Simulation summary

We ran HSE on C on O's site next to N on O's site in monoclinic ZrO2 (P21/c) (charge 0, spin 1/2, on the O site with 4 Zr at a mean 2.21 Å and the O site with 3 Zr at a mean 2.09 Å, about C1 symmetry, nucleus: Zr with 6 O at 2.08 to 2.21 Å and 1 C at 2.46 Å, 3.04 Å from the atom with the most spin) (remark: this charge is never the stable one) and found that its net f spin on the atom (in its PAW sphere) is 0.001 electrons.